Q: What does r2SCAN+rVV10 give for trigonal STeZr [P3m1]?
A: The MFP below which phonons contribute 50% of κ_lat at 300 K (r²SCAN, BTE) is 42.9 nm and the Γ_4ph/Γ_total of heat-carrying phonons at 300 K (r2SCAN, BTE) is 6.0 %.

Task: estimate the DFT-r2SCAN result for a (121)-oriented orthorhombic AlGeO₅Y surface [Pbam].
Answer: surface energy σ 1.53 J m⁻²

Q: What does DFT-r2SCAN give for o-triiron boride?
A: The net spin moment is 1.79 μ_B/atom.

Q: What does r2SCAN+rVV10 give for rhombohedral AlGeSe [R3̄m]?
A: The ρ is 4.08 g/cm^3, the energy relative to competing phases is 12 meV atom⁻¹ and the cohesive energy (E_coh) is 4.08 eV/atom.

Task: estimate the DFT-r2SCAN result for a (0001)-oriented hexagonal NaNbO₂ surface [P6₃/mmc].
Answer: surface energy σ 1.16 J m⁻²

Task: estimate the r2SCAN+rVV10 result for a (001)-oriented tetragonal GeScTa surface [P4/nmm].
Answer: surface energy σ 1.31 J m⁻²

Q: What does DFT-r2SCAN give for a (112̄)-oriented monoclinic LaMgO₆SrTa surface [P2₁]?
A: The surface energy σ is 1.48 J m⁻².

Task: estimate the HSE06 with spin-orbit coupling where it matters, over all directions result for orthorhombic antiperovskite Ba₃GeO.
Answer: electron effective mass m* 0.40 m_0